Computed values

H-terminated Si(111) with one H per top-layer Si atom, etch step (*Si)SiHF2 → *SiF + SiHF(g) (SiHF leaving), 1.15 nm² surface cell
functional: ωB97M-V//r2SCAN+rVV10 with a CCSD(T) cluster correction
remark: r2SCAN+rVV10 missed its lab check on desorption
energy change of reaction through to fully separated products: 2.75 eV

low-density amorphous InGaZnO₄ (4.75 g/cm³), nearest metal to an H on metal at interstitial H (charge -1)
functional: HSE06 ΔSCF on r2SCAN geometries
remark: not checked against measurements; a learned potential made the glass; without the cell's charged background, about 0.2 eV higher per unit of positive charge; some sites aren't minima in HSE06; some sites include a lasting rearrangement of the glass; most sites probably have a lower form
minimum In 3d core-level binding-energy shift over 10 In sites (relative to the In mean in the defect-free film): -0.68 eV
In 3d BE shift vs. the defect-free film's In mean (highest of 10 sites occupied by In): 0.48 eV
In 3d core-level shift (CLS) from the mean In 3d binding energy of the defect-free film, averaged over the 6 sites with 4 O and 1 H nearest neighbours: -0.27 eV
In 3d core-level shift (CLS) from the mean In 3d binding energy of the defect-free film, averaged over the 3 sites with 5 O and 1 H nearest neighbours: -0.13 eV

amorphous Si3N4 with 4.3 NH2 and 4.3 NH per nm², reaction N-H* + MoCl5 → N-MoCl4* + HCl at a full inhibitor layer of pinacolborane (bound by HBpin + H* → BC6H12O2* + H2; 1.7 per nm²), 1.16 nm² cell
functional: r2SCAN+rVV10
remark: one patch of a glass that a learned potential made; the slab has a lower form
QTAIM charge of the reacting H atom at the transition state: 0.41 e
QTAIM charge of the reacting Mo atom at the transition state: 2.03 e
QTAIM charge of the reacting Cl atom at the transition state: -0.53 e

HZO (space group P2₁), B_Zr center, alloy with an ordered atomic arrangement
functional: r2SCAN with HSE06 band edges + a polaron self-interaction correction
remark: this method missed its lab check on levels
ZPL position for electron capture by a center of charge 0: 4.59 eV
relaxation energy for electron capture in charge state 0: 1.21 eV
average vibrational quantum for electron capture by a centre of charge 0: 57 meV
Huang–Rhys factor (lower bound) for electron capture in the 0 charge state: 21.1
configuration-coordinate crossing-point barrier for electron capture by the 0 charge state: 2.37 eV
emission linewidth at room temperature for electron capture by the 0 charge state: 0.69 eV